Computed values

With r2SCAN on r2SCAN+rVV10 geometries, we obtain for a C atom (in C8H21HfN2S; bonded to 3 H and C; one of 4 alike) of the adsorbed product of the step O-Hf(NEt2)3* + H2S → O-Hf(NEt2)2(SH)* + HNEt2 (earlier: Hf(NEt2)4 binds at O-H and loses NEt2 as HNEt2) on α-cristobalite SiO2(101) with 4.9 single silanols per nm² (coverage 0.61 per nm²) (remark: the product may have lower forms) a C Bader charge (ground state) of -0.03 e, a QTAIM charge of C in the presence of the core hole, including the hole's charge of -1.10 e, a Bader electron gain ΔN of the adsorbate in response to core ionization (overestimates the transferred charge) of 0.09 and a peak-to-peak variation of the initial-state carbon 1s shift among like atoms of 0.36 eV.